DFT results

| Crystal | Symmetry | Method | Remark | Highest Γ-point phonon frequency [cm⁻¹] |
|---|---|---|---|---|
| K2YSbTe4 | P2/m | PBEsol | without LO-TO splitting | 173 |